When Ga2In3P2As3 (R3m, #160) is calculated with optB88-vdW (remark: doubtful: it includes the strain energy of another functional's geometry), the E_form is -0.23 eV/atom.

We ran GGA-PBEsol on B3NPAs (Cm, #8) and found that its E_form is -0.09 eV/atom.

Experimentally, ZnS (zincblende, F-43m) has a formation enthalpy of -206 kJ/mol (298.15 K). When 4H-zinc sulphide (P63mc, #186) (started as P63mc (form 1)) is calculated with r2SCAN+D3(BJ), the E_form is -1.03 eV/atom.

When AuMnAs (P4/nmm) is calculated with LDA (remark: not the ground state; doubtful: it includes the strain energy of another functional's geometry), the E_form is 0.26 eV/atom.

When Mn3Cs5O6 (I-42d, #122) is calculated with PBE+U, the E_form is -1.61 eV/atom.

When CuRbH2O2 (C2, #5) is calculated with PBEsol+D3 (remark: doubtful: it includes the strain energy of another functional's geometry), the E_form is -0.97 eV/atom.

When AlGa4N5 (I-4m2, #119) is calculated with GGA-PBE, the E_form is -0.62 eV/atom.

We ran r2SCAN+D4 on GaBPAs (P3m1, #156) and found that its E_form is -0.05 eV/atom.

We ran SCAN on TaHf2LaO8 (I-4, #82) (remark: doubtful: it includes the strain energy of another functional's geometry) and found that its E_form is -3.63 eV/atom.

When Ti2LuLaO6 (P4/mmm, #123) is calculated with MACE-MPA-0 (machine-learned potential), the E_form is -3.16 eV/atom.

When Cd3Sn2ZnO6 (P4mm) is calculated with r²SCAN (remark: doubtful: it includes the strain energy of another functional's geometry), the E_form is -0.99 eV/atom.

When TlAl7 (R-3m) is calculated with PET-MAD-S 1.6 (machine-learned potential), the E_form is 0.14 eV/atom.